Calculated properties

ordered Ba₀.₅Ca₀.₅TiO₃ (Amm2) (-3% equibiaxial strain in (010)) was studied in rigid-ion Morse (force field) (remark: doubtful), where its strain energy E$_s$ equals 25.79 meV/atom and its average in-plane stress (tensile positive) equals -11.89 GPa.